Computed values

## CuAl2 (space group I4/mcm), free-standing 0.57 nm thick (110) film, 5 atomic layers, both faces Al-terminated and cut 1.35 Å above the next Al layer, with 4.9 Cl atoms/nm² adsorbed in an ordered layer on the top face, 300 K, current along [001]
PBEsol on rescaled r²SCAN geometries results
remark: not checked against measurements
ballistic conductance per unit width: 4.65 G₀/nm
specific ballistic conductance G_b/A: 0.636 ×10¹⁵ S/m²
(G_bal/A)/(G_bal/A)_bulk: 0.556
conductivity normalised by its bulk value at the same constant τ: 0.258
ballistic conductance normalised by that of the bare film for the same transport direction: 0.676

## layer-ordered Zr-doped m-HfO2 (P21/c, 25% of cations, consecutive cation planes filled in turn normal to the polar phase's a direction), Hf24Zr8O64 supercell, cell shape and volume relaxed to zero stress
LDA results
ε_r^S (static, mean): 18.0
smallest eigenvalue of the static ε_r tensor at zero strain change: 14.6
intermediate principal static dielectric constant at constant strain: 18.6
largest principal low-frequency dielectric constant, clamped (fixed strain): 20.7

## Ta(CH3OH)(NH2)(ads) → Ta(NH2)(ads) + CH3OH(ads) on ε-TaN(10-11) (N termination)
r²SCAN+rVV10//rev-vdW-DF2 results
remark: this method puts whole depositions too far uphill
reaction energy for separately adsorbed reactants and products: -0.16 eV

## gaseous TeCl(NHMe), name: chloro(methylamido)tellurium
B2GP-PLYP-D3(BJ)//ωB97X-D3(BJ) results
remark: not checked against measurements
VIE: 8.38 eV
adiabatic ionization potential: 8.06 eV
vertical electron affinity (VEA): 0.12 eV
EA_adiab: 1.46 eV
E(neutral) − E(anion) at the anion's equilibrium geometry: 2.92 eV

## isolated Cr⁰–Lu⁰ atom pair, lowest electronic state found, relative to the separated-atom limit
scalar-relativistic ωB97M-V results
remark: not checked against measurements
potential energy of interaction with the atoms 2.2 Å apart: 0.288 eV
potential energy of interaction with the atoms 2.4 Å apart: -0.368 eV

## amorphous InGaZnO4 (cooled at 3 K/ps), Zn atom (bonded to 4 O; to 5 O without the defect; 2.79 Å from the defect) at an O vacancy (charge 0; the missing O was bonded to 1 In, 1 Ga and 1 Zn; nearest metals In at 1.7 Å, Zn at 2.0 Å, Ga at 2.1 Å, Zn at 2.8 Å and Ga at 3.1 Å)
r2SCAN results
remark: not checked against measurements; a learned potential made the glass; it may ionize in a larger cell; with the core hole its sign may differ
initial-state Zn 1s core-level binding energy shift relative to the Zn average in the defect-free film: 0.34 eV
initial-state contribution to the Zn 1s binding energy shift, referenced to the same atom with no defect present: 0.16 eV

## TS for the homogeneous vapor-phase exchange of ligands that converts RuF5 and AlH3 into RuHF4 and AlH2F, quartet path
ωB97X-D3(BJ) results
length of the forming Al–F bond: 2.06 Å
Mayer bond order of the forming Al-F bond: 0.23

## amorphous oxide with a metal composition of In:Ga:Zn = 2:3:1, O atom (bonded to 3 In and 1 Zn at 2.00 to 2.36 Å), pristine, quenched model 1
r²SCAN with semicore states results
remark: such values missed their lab check; a learned potential made the glass
¹⁷O C_Q: -1.97 MHz

## bare Cu(111), reaction [C6H12S]H* + RuO4 → [C6H12S]ORuO2(OH)* at a full inhibitor layer of hexanethiol (bound by HexSH → C6H13S* + ½ H2; 6.1 per nm²), 1.48 nm² cell
optB88-vdW//r²SCAN+rVV10 results
remark: not checked against measurements; other bonds change too
reaction energy from the separated reactants to the adsorbed products: -0.93 eV

## amorphous SiO2 with 4.1 OH per nm², reaction O-H* + HfI4 → O-HfI3* + HI, 1.45 nm² cell, gas at 10 Pa
transition-state theory on optB88-vdW//r²SCAN+rVV10 results
remark: r2SCAN+rVV10 missed its lab check on sticking probabilities; one patch of a glass that a learned potential made; the adsorbed and transition states count from slightly different forms of the surface; the slab has a lower form
E_a(from adsorbed state, 250 °C) in the Arrhenius rate law: 0.36 eV
log10 k_fwd (k_fwd in s⁻¹, adsorbed reactant) at 250 °C: 10.3

## aqueous-phase Si–N bond scission by F⁻/NH4⁺ in the SiN_x model cluster SiF3-N(SiH3)2, with 3 extra water molecules treated explicitly, 1 mol L⁻¹ preassembled etchant, via an associative pathway
ωB97M-V/C-PCM//B3LYP-D4 results
remark: this method missed its lab check
Gibbs free energy of the reactant complex relative to the separated reactants at 25 °C: 35.6 kJ/mol
ΔG for forming the first intermediate, an adduct, from the separate reactants at 25 °C: -31.5 kJ/mol
Gibbs free energy of TS2 (Si–O bond formation) relative to the separated reactants at 25 °C: -5.7 kJ/mol
ΔG of the second intermediate vs. separated reactants (adduct, 25 °C): -10.1 kJ/mol
ΔG(separated reactants → H-transfer TS3) at 25 °C: 8.8 kJ/mol
relative Gibbs energy of intermediate 3 (adduct, 25 °C, separated reactants = 0): -5.1 kJ/mol

## CH3N(C)CH2CH2N(CH2)CH3* → CH3N(C)CH2CH2N(CH)CH3* + H* on Al/Co-terminated CoAl(110)
r²SCAN+rVV10//rev-vdW-DF2 results
remark: the same calculation in rev-vdW-DF2 missed its lab check; the slab's lower magnetic state isn't used
forward barrier E_a,fwd, referenced to the adsorbed reactant: 0.24 eV

## amorphous oxide with a metal composition of In:Ga:Zn = 3:1:2, O atom (bonded to 1 In, 1 Ga and 2 Zn; 2.37 Å from the defect) at an O vacancy (charge 0; the missing O was bonded to 3 In and 1 Zn; nearest metals Zn at 1.6 Å, In at 1.9 Å, In at 2.5 Å, In at 2.9 Å and In at 3.1 Å)
LAK on r²SCAN geometries results
remark: such values missed their lab check; a learned potential made the glass; it may ionize in a larger cell
¹⁷O C_Q: 2.49 MHz

## gas-phase dissociation WF6(SMe2)⁻ (in loosely held pieces) → WF6⁻ + Me2S
ωB97M-V//ωB97X-D3(BJ) results
remark: not checked against measurements
dissociation energy D_0: 0.28 eV

## fluorine-terminated alpha-Al2O3(0001) with 15.3 bridging fluorine atoms per square nanometer, Si atom (in SiH2; bonded to 2 H, and to F and Al of the surface) of reacted SiH2 (turned into FH2Si (with F from the slab, on Al)), θ = 0.73 nm⁻²
r²SCAN ΔSCF on r²SCAN+rVV10 geometries results
remark: not checked against measurements; other products may be lower
shift in Si 2p3/2 core ionisation energy relative to silicon attached to 2 H in SiH2 gas: -1.76 eV
initial-state part of BE(Si 2p3/2) − BE(2p3/2 of Si bonded to 2 H in SiH2 gas): 0.07 eV
final-state component ΔE_final of the Si 2p3/2 shift from Si bonded to 2 H in SiH2 gas: -1.83 eV

## antipolar orthorhombic (Pbca) HfO2, clamped to the polar phase's (111) plane at +2% biaxial strain, in its own lowest orientation
LDA results
remark: not checked against measurements
relative energy with respect to the ferroelectric Pca2_1 film: -9.7 meV per formula unit

## the Σ51 (117)[1-10] symmetric tilt grain boundary in fluorite CoSi2
LAK + Landauer transport results
remark: the same calculation in r2SCAN missed its lab check on pure metals' clean boundaries; may depend on the cell's size
ASR (area-specific resistance): 2.05 fΩ m²
average electron reflection coefficient: 61.6 %
Landauer–Büttiker conductance per unit area: 0.3011 ×10¹⁵ S/m²

## 4H-silicon carbide (space group P63mc, No. 186), carbon–silicon divacancy, cubic-like C and Si lattice sites, q = -1: m_tot = 1 μ_B, q = -2: m_tot = 0 μ_B, metastable geometry used for q = -2
HISS results
remark: this method missed its lab check
transition level ε(−/2−) measured from the VBM: 2.74 eV
transition level ε(−/2−) measured down from the CBM: 0.94 eV

## H interstitial near the interfaces of HfO2 on SiO2 on Si(110), 2.7 Å into the amorphous SiO2 from interface 3, the second interface of SiO2 with HfO2, bonded to 1 O at charge +1, bonded to 1 Hf at charge -1, Fermi level at the VBM of Si, against H2 molecules
HSE06 results
remark: one site in one model; its depth differs with its charge; not checked against measurements
formation energy (q = +1): 0.12 eV
formation energy (q = -1): 2.26 eV

## tetragonal (P42/nmc) ZrO2 with Ge on 6.25% of the cation sites, clamped to the polar phase's (111) plane at +3% biaxial strain, in its own lowest orientation, one quasi-random Zr30Ge2O64 cell
PBEsol results
remark: the same calculation in r2SCAN+rVV10 missed its lab check; the tetragonal cell is distorted, and is tetragonal only on average
E_rel (reference: monoclinic film): 5.0 meV per formula unit

## bare TiN(100) substrate compared with an amorphous Si3N4 substrate exposing 4.3 NH2 and 4.3 NH sites per nm², initial uptake of tricarbonyl(2,3-dimethylbutadiene)ruthenium after the inhibitor pyridine (100 Pa; a full layer wherever it stays), precursor supplied at 10 Pa
transition-state theory on optB88-vdW//r²SCAN+rVV10 (no better than guessing on published processes) results
remark: r2SCAN+rVV10 missed its lab check on sticking probabilities; first steps on ideal surfaces, not a film's selectivity; one patch of a glass that a learned potential made; the slab has a lower form; this approach missed its lab check on selectivity; uptake on TiN(100) may be too low
log₁₀ of the uptake-rate ratio of TiN(100) to Si3N4 at 150 °C: -57.5
log₁₀ of the uptake-rate ratio of TiN(100) to Si3N4 at 250 °C: -47.1
log₁₀ of the uptake-rate ratio of TiN(100) to Si3N4 at 350 °C: -40.0

## NEt3 adsorbed on β-Si3N4(0001) with 6.0 NH2 and 6.0 NH per nm², coverage 0.67 per nm², intact
rev-vdW-DF2//r²SCAN+rVV10 results
remark: not checked against measurements
adsorption energy (negative if bound): -0.47 eV

## ordered Hf0.5Zr0.5O2 (space group Pc, No. 7), Ga at the Hf position, polar orthorhombic phase, Hf and Zr in alternate (001) planes, charge 0, spin 1/2, about C1 symmetry, nucleus: Zr with 7 O at 2.01 to 2.36 Å, 2.36 Å from the atom with the most spin
HSE06 results
remark: a lower, rearranged state exists; the isotropic part lacks core polarization
axial hyperfine parameter b of ⁹¹Zr (defined by A∥ = a + 2b): 0.25 MHz

## the gas-phase ion-pair formation e⁻ + Ir(OH)3 → Ir(OH)2⁺ + OH⁻ + e⁻
B2GP-PLYP-D3(BJ)//ωB97X-D3(BJ) results
remark: not checked against measurements; includes a large, rough spin-orbit shift
thermodynamic threshold energy at 0 K: 9.98 eV